DFT results

hydroxylated monoclinic ZrO2(001) surface (7.5 bridging OH/nm²), surface Zr atom (bonded to 6 O, and to O of the adsorbate; 1.1 Å below the adsorbate-free surface's top heavy atom) beside reacted acetic acid (split into C2H3O2 (on Zr) and H (on O)), surface coverage 0.93 nm⁻²
functional: HSE06 ΔSCF on r2SCAN+rVV10 geometries
remark: its lab check passed, but had no case like this; its calibration, in a metal, may not carry over; other products may be lower; less sure for a transition metal in a compound
core-level Zr 3d5/2 binding energy (from the vacuum level of the adsorbate-free surface, calibrated to one measured line): 187.05 eV